1. PbHg4Se5 (lead mercury selenide) (space group Imm2, No. 44), (100)-oriented surface, 4.4 Å thick layer: PET-MAD-S 1.6 (machine-learned potential) surface energy 0.2 J/m2
2. nickel bismuthide (NiBi) (space group Cmcm, No. 63), (100)-oriented surface, 5.5 Å thick layer: HSE06 work function 4.1 eV
3. Cd6SeTe5 (space group P1, No. 1), iodine-for-selenium substitution (I(Se)), sublattice concentration 1/4: HSE06 computed widest gap near the Fermi level 1.360 eV, computed gap between filled and empty levels 0.000 eV
4. Nb-Ru-Fe-Pt compound NbRuFePt (space group Pmmm, No. 47): r2SCAN density of states within about 0.4 eV of the Fermi level 0.580 states/eV per atom, spin polarisation near the Fermi level -44.66 %, largest spin moment on one atom 2.927 μB
5. Ti6CuTe2 (titanium copper telluride), (10-10)-cut slab, roughly 12 angstroms thick, using the ordered phase's crystallographic axes, outermost titanium atoms replaced by zirconium: r2SCAN density of states within about 0.2 eV of the Fermi level 0.722 states/eV per atom, spin polarisation near the Fermi level 15.59 %, largest spin moment on one atom 0.719 μB
6. Cl2O2Os, fluorine-for-chlorine substitution (F(Cl)) in a sheet, sublattice concentration 1/8: r2SCAN (remark: doubtful: the cells may be in different spin or electronic states, so their differences needn't come from the stated change) work function 7.1 eV
7. Mg2Cu3P (magnesium copper phosphide) (space group P6_3/mmc, No. 194), carbon-for-phosphorus substitution (C(P)), sublattice concentration 1/6: PBEsol density of states within about 0.4 eV of the Fermi level 0.229 states/eV per atom
8. CuTeSe (space group P213), (110) surface, 8.9 Å film: LDA density of states within about 0.2 eV of the Fermi level 0.520 states/eV per atom